DFT results

crystal	system	method	remark	¹⁴N isotropic hyperfine coupling constant [MHz]	nitrogen-14 anisotropic hyperfine parameter (A∥ − a)/2 [MHz]	net spin within the atom's Voronoi cell [electrons]
aluminum nitride	B-N pair (B_{Al}–N_{i}), charge +1, spin 1, about Cs symmetry, nucleus: N with 1 N at 1.27 Å, 1 B at 1.62 Å and 1 Al at 2.02 Å, part of the defect and with the most spin	DD-PBE0 on HSE06 geometries	the ground state is unsure	14.8	14.4	0.834